First-principles data

Ga2Al4O9 [P-3c1] was studied in r²SCAN, where its STH binding energy equals 0.82 eV and its hole polaron level above the VBM equals 2.33 eV.

Within r²SCAN, MgWO4·H2O [Pnma] is found to have a V/N of 12 Å3/atom.